Calculated properties

Ni2Se in Fm-3m / GGA-PBE / V/N: 14.2 Å³/atom
FeSrSi in P4/nmm / r²SCAN / crystal density: 3.94 g/cm3 / energy relative to the most stable decomposition products: 114 meV/atom / cohesive energy Ec: 3.97 eV/atom / density of states at the Fermi energy: 0.48 per eV per atom